r2SCAN meta-GGA predicts that YbNi2Sn (space group Fm-3m) has a D(EF) of 1.80 per eV per atom and a bare Sommerfeld coefficient of 17.00 mJ/(mol K²).

r²SCAN+rVV10 gives NiAs-type LaI a D(EF) of 0.18 per eV per atom and a bare Sommerfeld coefficient of 0.84 mJ/(mol K²).

r2SCAN meta-GGA predicts that RbCuUS₃ (space group Cmcm, orthorhombic) has a D(EF) of 0.29 per eV per atom and a bare Sommerfeld coefficient of 4.08 mJ/(mol K²).

r2SCAN meta-GGA gives Sr₄IrGe (space group C2/c, monoclinic) a D(EF) of 0.29 per eV per atom and a bare Sommerfeld coefficient of 4.08 mJ/(mol K²).